Computed values

HoCoC₂(100) surface in Amm2, orthorhombic
functional: RPBE
remark: on (100), nearest to Co and Ho
RPBE dissociative adsorption energy of CH₄ (adjacent fragments): -0.12 eV